## KPd2Sb2 in C2/m
r²SCAN+rVV10 results
n(K 3p) per atom summed over filled states: 6.0
centre of gravity of the occupied K 3p states with respect to the Fermi energy: -14.47 eV
n(Pd 4d) per atom summed over filled states: 9.4
centre of gravity of the occupied Pd 4d states with respect to the Fermi energy: -3.32 eV
n(Sb 5s) per atom summed over filled states: 1.7
centre of gravity of the occupied Sb 5s states with respect to the Fermi energy: -9.58 eV

## Ag5PdTe6 in C2/m
r²SCAN+rVV10 results
n(Ag 4d) per atom summed over filled states: 9.8
centre of gravity of the occupied Ag 4d states with respect to the Fermi energy: -4.55 eV
n(Pd 4d) per atom summed over filled states: 9.2
centre of gravity of the occupied Pd 4d states with respect to the Fermi energy: -3.47 eV
n(Te 5s) per atom summed over filled states: 1.9
centre of gravity of the occupied Te 5s states with respect to the Fermi energy: -11.48 eV